| Compound | Case | Method | Remark | Result |
|---|---|---|---|---|
| decomposition of adsorbed SiH3F to adsorbed SiH2F and adsorbed H on silicon-terminated HfSi(210) (indexed with b < c < a) | - | optB88-vdW//rev-vdW-DF2 | not checked against measurements | reaction energy (each species adsorbed separately) 0.23 eV |
| reaction cyclo[C(CH3)(CHC(CH3)(O))OSi]* → SiC(CH3)(CHC(CH3)(O))(O)* on Rh(100) | - | rev-vdW-DF2 | not checked against measurements | reaction energy (each species adsorbed separately) 1.75 eV |
| elementary step SiF2N(CH3)2* → N(CH3)2* + SiF2* on CoSi2(110) with mixed Co/Si termination | - | rev-vdW-DF2 | not checked against measurements | reaction energy (each species adsorbed separately) 0.16 eV |
| elementary step BH3* → BH2* + H* on B-covered Ir(211) with 3.7 preadsorbed B atoms per nm² | 1.09 nm² cell | rev-vdW-DF2 | not checked against measurements; a bond is so stretched that an adsorbate may be little more than its pieces; an adsorbed state may be short-lived | reaction energy (each species adsorbed separately) 0.19 eV |
| the reaction CH3CH2OH* → CH3CH2O* + H* on Ru(0001) precovered with 5.9 CH3 per nm² | 1.02 nm² cell | RPBE//rev-vdW-DF2 | not checked against measurements | reaction energy (each species adsorbed separately) -0.54 eV |
| reaction CH3C* → CH3* + C* on Al/Cu-terminated θ-CuAl2(101) | - | rev-vdW-DF2 | not checked against measurements; the surface itself rearranges | reaction energy (each species adsorbed separately) 0.03 eV |
| splitting of chemisorbed CH3CH(CH3)NH2 into adsorbed CH3CH(CH3)NH and a hydrogen adatom on Al-terminated NiAl(100) | - | rev-vdW-DF2 | not checked against measurements | reaction energy (each species adsorbed separately) -0.97 eV |
| NiCl2(10-14) | ligand transfer Cl* + Sn(acac)2 → acac* + SnCl(acac), which hands acac to a top Ni atom (originally bonded to 5 Cl), 1.44 nm² cell | ωB97M-V//r2SCAN+rVV10 | not checked against measurements | reaction energy (from the separated reactants to the separated products) -0.34 eV |
| La2Si2O7 (amorphous) | reaction La-O + HCl → La-Cl + H-O of one molecule with one La-O bond, at one 2.43 Å bond picked for a low transition state, with the attacked La bonded to 9 O, and the leaving O to 1 Si and 2 La at angles of 103° and 110° to the bond | r2SCAN on r2SCAN+rVV10 geometries | the same calculation in r2SCAN+rVV10 missed its lab check on reaction energies; a learned potential made the glass; other bonds change too; the search is unsure in glasses with a metal; the molecule falls apart with no barrier; the attacked bond doesn't fully break | reaction energy (from the free gas and the empty glass, negative if favourable) -1.08 eV |
| CH3CHC* → CH2CHC* + H*, Al/Cu-terminated η2-CuAl(001), axes b < c < a | - | optB88-vdW//rev-vdW-DF2 | not checked against measurements | reaction energy (each species adsorbed separately) 0.25 eV |
| the reaction NH3* → NH2* + H* on Mo(321) precovered with 2.4 (Cp) per nm² | 1.67 nm² cell | RPBE//rev-vdW-DF2 | not checked against measurements; the layer rearranges into a lower form than its reference; the layer has a lower arrangement that the search missed | reaction energy (each species adsorbed separately) -1.38 eV |
| reaction Al(N(CH3)2)(Me-amd)* → Al(Me-amd)* + N(CH3)2* on Al-terminated Ni2Al3(10-11) | Me-amd: N,N'-dimethylacetamidinate | optB88-vdW//rev-vdW-DF2 | this method puts whole depositions too far uphill | reaction energy (each species adsorbed separately) -0.21 eV |
| Ta(N(CH3)2)4(NH3)* ⟶ Ta(N(CH3)2)3(NH3)* + N(CH3)2* at the N-terminated ε-phase TaN(10-11) surface | - | r2SCAN+rVV10//rev-vdW-DF2 | this method puts whole depositions too far uphill | reaction energy (each species adsorbed separately) -2.33 eV |
| Si(111), with one H on each top Si atom | etch step (*Si)2SiI2 + I2(g) → (*Si)SiI3 + *SiI (I2 breaking the Si-Si back bond; once the site has reacted with 1 HI), 1.15 nm² cell | HSE06-D3(BJ)//r2SCAN+rVV10 | not checked against measurements; a ligand bridges two atoms, which the equation doesn't show; other bonds change too | reaction energy (from the separated reactants to the product) 1.15 eV |
| MoO2Br2* + SiH3* → MoO2Br* + SiH3Br* on Mo/Si-terminated t-MoSi2(110) | - | RPBE//rev-vdW-DF2 | this method puts whole depositions too far uphill | reaction energy (each species adsorbed separately) 0.11 eV |
| W(110) surface with a (2×1) O overlayer at 0.5 ML occupying threefold hollow sites | etch step *W + *OH + HCl(g) → *W-Cl + H2O(g) (HCl turning OH into H2O; once the site has reacted with 1 HCl), 1.13 nm² cell | rev-vdW-DF2//r2SCAN+rVV10 | not checked against measurements; other bonds change too | reaction energy (from the separated reactants to the separated products, at the best site found) -0.45 eV |